* decomposition of adsorbed CC(O)CHCO to adsorbed CHC(C)O and adsorbed CO on the Mo(111) surface: optB88-vdW//rev-vdW-DF2 (remark: the same calculation in rev-vdW-DF2 missed its lab check) activation barrier relative to the adsorbed reactant 0.83 eV
* splitting of surface-bound SiCl2OC(CH3)(CHC(CH3)(O)) into surface-bound acac and SiCl2 fragments on the RuSi(110) slab (structure type CsCl) terminated by Ru and Si, acac: acetylacetonate: RPBE//rev-vdW-DF2 activation barrier relative to the adsorbed reactant 1.09 eV
* *BHBr2 → *BHBr + *Br over W(110): r2SCAN+rVV10//rev-vdW-DF2 (remark: the same calculation in rev-vdW-DF2 missed its lab check) activation barrier relative to the adsorbed reactant 0.05 eV, TS energy vs. gas-phase reactant -3.11 eV
* cleavage of fluorine from surface-bound SiF2, with SiF and F both staying adsorbed, on CoSi2(111) terminated by silicon: RPBE//rev-vdW-DF2 activation barrier relative to the adsorbed reactant 1.09 eV, TS energy vs. gas-phase reactant -0.51 eV
* decomposition of adsorbed CH3CH(CH3)NCHCO to adsorbed CH3CH(CH3)NCH and adsorbed CO on the Ni(111) surface: rev-vdW-DF2 (remark: this method missed its lab check) activation barrier relative to the adsorbed reactant 0.36 eV
* decomposition of surface-bound CH2OH to surface-bound CH2 and OH on silicon-terminated tetragonal MoSi2(112): optB88-vdW//rev-vdW-DF2 (remark: the same calculation in rev-vdW-DF2 missed its lab check) activation barrier relative to the adsorbed reactant 0.88 eV
* the reaction Al(N(CH3)2)(C2H5)* → Al(C2H5)* + N(CH3)2* on Al-terminated Al3Ti(110): r2SCAN+rVV10//rev-vdW-DF2 (remark: the same calculation in rev-vdW-DF2 missed its lab check) activation barrier relative to the adsorbed reactant 0.85 eV
* the reaction CH3O* → HCHO* + H* on Ru(0001): rev-vdW-DF2 (remark: this method missed its lab check) activation barrier relative to the adsorbed reactant 0.71 eV